Simulation summary

| crystal | space group | functional | volume [Å³/atom] |
|---|---|---|---|
| ScYN2 | #156 | PBE | 15.6 |